Crystal & Space group & System & Theory & Remark & Defect formation energy [eV] \\
\hline
TiPt6Sn & P4/mmm & neutral Ti-on-Sn antisite, 32-atom cell, from the pure elements & DFT-HSE06 & doubtful: it includes the strain energy of another functional's geometry & -1.59 \\